DFT results

Sc4RhCo2Cd (No. 166) was studied in PET-OMat-S (machine-learned potential), where its E_f equals -0.43 eV per atom.
SrPdSn3 (No. 107) was studied in r2SCAN, where its E_f equals -0.60 eV per atom.
WIrNi2 (No. 139) was studied in RPA@r²SCAN, where its E_f equals -0.07 eV per atom.
Mn2Zn5Ga (Pbam) was studied in MS0 (remark: doubtful: it includes the strain energy of another functional's geometry), where its E_f equals -0.11 eV per atom.
Within SevenNet-0 (machine-learned potential), Sr2Bi2O7 (No. 74) is found to have an E_f of -1.75 eV per atom.
Sr2ZrPbO6 (No. 53) was studied in r2SCAN, where its E_f equals -2.75 eV per atom.
Within PBEsol, In7GaN5As3 (No. 156) is found to have an E_f of 0.05 eV per atom.
gamma-Nb4N3 (I4/mmm) was studied in BLYP (remark: doubtful: it includes the strain energy of another functional's geometry), where its E_f equals -1.09 eV per atom.
TiPdNi4 (No. 216) was studied in vdW-DF2, where its E_f equals -0.31 eV per atom.
V3NiO8 (Cm) was studied in LDA (remark: doubtful: it includes the strain energy of another functional's geometry), where its E_f equals -2.42 eV per atom.
Within LDA, BeCd2Te3 (No. 36) is found to have an E_f of -0.35 eV per atom.
LaYMgAl (No. 99) was studied in BLYP (remark: doubtful: it includes the strain energy of another functional's geometry), where its E_f equals -0.27 eV per atom.